Simulation summary

diffusion Monte Carlo on cohesion (with LDA's fixed nodes) predicts that ZrSn$_2$O$_4$ in I4/mmm, No. 139 has a cohesive energy E$_{coh}$ from diffusion quantum Monte Carlo of 5.77 eV/atom. hybrid DFT (HSE06) predicts that Rb6PbMgSc4S12 in P-1 has a magnetic moment of 0.0 μB per atom. DFT (r2SCAN) predicts that the CrRuP (210) surface in Pnma, No. 62 has a work function φ of 4.5 eV. DFT (r2SCAN) predicts that SnGeC in P$\bar{1}$, No. 2 has a max. atomic moment of 0.25 μB, a μ$_{0M}$ of 0.00 T, an absolute DOS spin polarization at E$_F$ of 0.00 % and an E(lowest non-FM order) − E(FM) of -4 meV per magnetic atom. DFT (r2SCAN) predicts that EuNi$_3$N$_3$ in Pmm2, No. 25 has a computed energy gap of 0.0 eV. the RPA on formation and cohesion (on r²SCAN's orbitals) gives LaMgGaTe4 in I222 a RPA energy of formation ΔE$_f$ of -1.02 eV/atom. r²SCAN+rVV10 gives Li$_2$Ca$_5$As$_2$S$_3$ in R$\bar{3}$m, No. 166 a computed direct band gap of 2.50 eV. r²SCAN+rVV10 gives Zn$_2$OSe in P2$_1$, No. 4 (no spin) a formation energy per atom of -1.1 eV/atom. r²SCAN+rVV10 gives CBi in P2$_1$/c, No. 14 an atomic volume of 22 Å^3/atom. DFT (r2SCAN) gives YCo in I4$_1$/amd, No. 141 an atomic volume of 21 Å^3/atom. r²SCAN+U predicts that MnSi$_2$B$_2$O$_8$ in P$\bar{1}$, No. 2 has an atomic volume of 10 Å^3/atom. r²SCAN+rVV10 predicts that HfO(CO$_3$) in P$\bar{6}$2m, No. 189 has a magnetic moment of 0.0 μB per atom. DFT (r2SCAN) predicts that the (121) surface of TaMnAl in Imma has an E$_{surf}$ of 2.4 J m-2. DFT (r2SCAN) predicts that Mn$_3$Co$_2$Ge$_5$ in P3m1, No. 156 has an atomic volume of 16 Å^3/atom. DFT (r2SCAN) predicts that the W$_4$Si$_3$ (110) surface in I$\bar{4}$3d, No. 220 has an E$_{surf}$ of 2.2 J m-2. DFT (r2SCAN) gives Co$_9$Pd in Amm2, No. 38 a max. atomic moment of 1.99 μB, a μ$_{0M}$ of 1.73 T, an absolute DOS spin polarization at E$_F$ of 69 % and an E(lowest non-FM order) − E(FM) of 93 meV per magnetic atom. DFT (r2SCAN) gives MnFeAl$_3$Si in P4$_2$/mnm, No. 136 a magnetic moment of 0.0 μB per atom. DFT (r2SCAN) predicts that the Zn$_2$Ga$_2$Al$_2$As$_4$SeS (11$\bar{2}$0) surface in P3m1, No. 156 has a valence band maximum below the vacuum level of 5.6 eV. r²SCAN+U gives CaAgVO4 in Cmcm (no spin) a ρ of 4.47 g cm⁻³. DFT (r2SCAN) predicts that Ba$_2$GaO$_3$ in P2$_1$, No. 4 has a ρ of 5.45 g cm⁻³ and an E$_{coh}$ of 5.07 eV/atom. DFT (r2SCAN) gives Zn$_2$ZrGeN$_4$ in Pc, No. 7 a ρ of 6.14 g cm⁻³, a decomposition energy (negative if stable) of 28 meV/atom and an E$_{coh}$ of 4.66 eV/atom. r²SCAN+U predicts that double perovskite Sr$_2$NiIrO$_6$ in P2$_1$/c, No. 14 has a formation energy per atom of -2.0 eV/atom. DFT (r2SCAN) predicts that La$_3$Cu$_2$In$_3$ in P$\bar{6}$2m, No. 189 has a ρ of 7.03 g cm⁻³, a decomposition energy (negative if stable) of 77 meV/atom, an E$_{coh}$ of 3.78 eV/atom and a density of states at the Fermi level of 0.58 per eV per atom. DFT (r2SCAN) gives cubic BaBiO3 in Fm-3m a formation energy per atom of -2.0 eV/atom.